First-principles data

Q: What does HSE06 hybrid DFT give for the (0001) surface of rhombohedral Ir1 Ni2 Sc4 (R-3m) (d_slab = 14.4 Å) (remark: doubtful: it includes the strain energy of another functional's geometry)?
A: The surface energy σ is 1.00 J/m^2.

Q: What does PET-OMAD-S (machine-learned potential) give for the (11-20) surface of hexagonal C2 Ga1 Ge1 Mo4 (P-6m2) (d_slab = 6.2 Å)?
A: The surface energy σ is 2.29 J/m^2.

Task: estimate the HISS result for the (110) surface of tetragonal Nb1 O4 Ru1 (I41md) (d_slab = 7.2 Å) (remark: doubtful: it includes the strain energy of another functional's geometry).
Answer: surface energy σ 1.37 J/m^2

Task: estimate the MACE-MPA-0 (machine-learned potential) result for the (110) surface of orthorhombic Ca1 Hg1 P2 Sr1 (Cmc21) (d_slab = 12.3 Å).
Answer: surface energy σ 0.81 J/m^2

Q: What does HSE06 hybrid DFT give for the (11-20) surface of rhombohedral In3 Te2 (R-3m) (d_slab = 4.3 Å) (remark: doubtful: it includes the strain energy of another functional's geometry)?
A: The surface energy σ is 0.22 J/m^2.

Task: estimate the MACE-MPA-0 (machine-learned potential) result for the (100) surface of UCuPO (P4/nmm) (5.6 Å film).
Answer: surface energy σ 1.33 J/m^2

Q: What does DFT (PBEsol) give for the (010) surface of monoclinic Mo1 Ta3 (P21/m) (d_slab = 9.2 Å)?
A: The surface energy σ is 2.74 J/m^2.

Q: What does PBEsol+SOC give for the (100) surface of CrB-type manganese monoboride (d_slab = 8.7 Å) (remark: doubtful: it includes the strain energy of another functional's geometry)?
A: The surface energy σ is 4.02 J/m^2.